With r²SCAN, we obtain for TiV₂Si₆ [C222] a mean Bader basin volume V_Bader of Ti of 9.2 Å³, a mean Bader basin volume V_Bader of V of 9.9 Å³ and a mean Bader basin volume V_Bader of Si of 14.6 Å³.

Calculations on CsThS2F [P21/m] with r2SCAN+rVV10 yield a mean Bader basin volume V_Bader of Cs of 38.0 Å³, a mean Bader basin volume V_Bader of Th of 20.9 Å³, a mean Bader basin volume V_Bader of S of 36.7 Å³ and a mean Bader basin volume V_Bader of F of 18.2 Å³.

With r2SCAN+U, we obtain for Li3Cu2FeO6 [C2/m] a mean Bader basin volume V_Bader of Li of 2.9 Å³, a mean Bader basin volume V_Bader of Cu of 7.6 Å³, a mean Bader basin volume V_Bader of Fe of 7.3 Å³ and a mean Bader basin volume V_Bader of O of 12.3 Å³.

With r2SCAN+rVV10, we obtain for C₉H₁₈ClN [P2₁] a mean Bader basin volume V_Bader of C of 8.3 Å³, a mean Bader basin volume V_Bader of H of 6.2 Å³, a mean Bader basin volume V_Bader of N of 8.6 Å³ and a mean Bader basin volume V_Bader of Cl of 37.5 Å³.

Calculations on KNaYCl₅ [C2/c] with r2SCAN+rVV10 yield a mean Bader basin volume V_Bader of K of 23.2 Å³, a mean Bader basin volume V_Bader of Na of 10.1 Å³, a mean Bader basin volume V_Bader of Y of 13.9 Å³ and a mean Bader basin volume V_Bader of Cl of 36.8 Å³.

With r²SCAN, we obtain for Au₂MnGe [Pmma] a mean Bader basin volume V_Bader of Au of 21.1 Å³, a mean Bader basin volume V_Bader of Mn of 11.1 Å³ and a mean Bader basin volume V_Bader of Ge of 17.6 Å³.

With r2SCAN+rVV10, we obtain for SrPb₂Sn₃Te₆ [C2/m] a mean Bader basin volume V_Bader of Sr of 20.4 Å³, a mean Bader basin volume V_Bader of Pb of 28.1 Å³, a mean Bader basin volume V_Bader of Sn of 25.9 Å³ and a mean Bader basin volume V_Bader of Te of 41.5 Å³.

With r²SCAN, we obtain for Ag₃S₂ [Fdd2] a mean Bader basin volume V_Bader of Ag of 19.5 Å³ and a mean Bader basin volume V_Bader of S of 21.3 Å³.

Calculations on FeSc₄Br₅ [P4₂/nnm] with r2SCAN+rVV10 yield a mean Bader basin volume V_Bader of Fe of 26.1 Å³, a mean Bader basin volume V_Bader of Sc of 11.9 Å³ and a mean Bader basin volume V_Bader of Br of 33.1 Å³.

With r2SCAN+rVV10, we obtain for CePdI6 [P-31m] a mean Bader basin volume V_Bader of Ce of 20.1 Å³, a mean Bader basin volume V_Bader of Pd of 17.9 Å³ and a mean Bader basin volume V_Bader of I of 45.7 Å³.

Calculations on CaAuIn₃ [P2₁/m] with r²SCAN yield a mean Bader basin volume V_Bader of Ca of 15.8 Å³, a mean Bader basin volume V_Bader of Au of 29.6 Å³ and a mean Bader basin volume V_Bader of In of 27.0 Å³.

With r²SCAN, we obtain for BaZn₂V₂O₈ [P-3] a mean Bader basin volume V_Bader of Ba of 25.8 Å³, a mean Bader basin volume V_Bader of Zn of 11.3 Å³, a mean Bader basin volume V_Bader of V of 7.7 Å³ and a mean Bader basin volume V_Bader of O of 17.6 Å³.

Calculations on GeOF₂ [Pnna] with r2SCAN+rVV10 yield a mean Bader basin volume V_Bader of Ge of 7.7 Å³, a mean Bader basin volume V_Bader of O of 16.5 Å³ and a mean Bader basin volume V_Bader of F of 16.3 Å³.

Calculations on AgAu₆ [P4/mmm] with r²SCAN yield a mean Bader basin volume V_Bader of Ag of 15.0 Å³ and a mean Bader basin volume V_Bader of Au of 19.4 Å³.

With r²SCAN, we obtain for Li5SbS3I2 [Pnnm] a mean Bader basin volume V_Bader of Li of 4.0 Å³, a mean Bader basin volume V_Bader of Sb of 29.1 Å³, a mean Bader basin volume V_Bader of S of 37.0 Å³ and a mean Bader basin volume V_Bader of I of 53.4 Å³.

With r²SCAN, we obtain for Ti₃AuZn₂ [P4/mmm] a mean Bader basin volume V_Bader of Ti of 11.9 Å³, a mean Bader basin volume V_Bader of Au of 22.1 Å³ and a mean Bader basin volume V_Bader of Zn of 18.8 Å³.

With r2SCAN+rVV10, we obtain for La₃SbN [P6₃/mmc] a mean Bader basin volume V_Bader of La of 24.2 Å³, a mean Bader basin volume V_Bader of Sb of 42.6 Å³ and a mean Bader basin volume V_Bader of N of 13.4 Å³.

With r²SCAN, we obtain for KAuCO3 [Ibca] a mean Bader basin volume V_Bader of K of 19.1 Å³, a mean Bader basin volume V_Bader of Au of 20.8 Å³, a mean Bader basin volume V_Bader of C of 3.0 Å³ and a mean Bader basin volume V_Bader of O of 14.6 Å³.

With r²SCAN, we obtain for NiAuSn [Pnma] a mean Bader basin volume V_Bader of Ni of 12.0 Å³, a mean Bader basin volume V_Bader of Au of 22.5 Å³ and a mean Bader basin volume V_Bader of Sn of 18.2 Å³.

Calculations on Sr₄AgF₁₀ [R-3m] with r²SCAN yield a mean Bader basin volume V_Bader of Ag of 14.8 Å³, a mean Bader basin volume V_Bader of Sr of 16.4 Å³ and a mean Bader basin volume V_Bader of F of 15.1 Å³.

With r²SCAN, we obtain for Ce₈C₄O₃ [C2/m] a mean Bader basin volume V_Bader of Ce of 20.5 Å³, a mean Bader basin volume V_Bader of C of 16.4 Å³ and a mean Bader basin volume V_Bader of O of 13.0 Å³.

With r²SCAN, we obtain for CaZn₄ [Cmcm] a mean Bader basin volume V_Bader of Ca of 14.6 Å³ and a mean Bader basin volume V_Bader of Zn of 19.6 Å³.

Calculations on ZrIrSn [P-62c] with r²SCAN yield a mean Bader basin volume V_Bader of Zr of 14.0 Å³, a mean Bader basin volume V_Bader of Ir of 24.3 Å³ and a mean Bader basin volume V_Bader of Sn of 19.3 Å³.

With r²SCAN, we obtain for Hf₂Ni₂Rh₄B [I4/mmm] a mean Bader basin volume V_Bader of Hf of 12.2 Å³, a mean Bader basin volume V_Bader of Ni of 12.2 Å³, a mean Bader basin volume V_Bader of Rh of 16.6 Å³ and a mean Bader basin volume V_Bader of B of 6.0 Å³.